trigonal Rb2LiCrI6 (space group P-3m1) was studied in DFT-r2SCAN (remark: doubtful: it includes the strain energy of another functional's geometry), where its formation energy equals -1.37 eV atom⁻¹.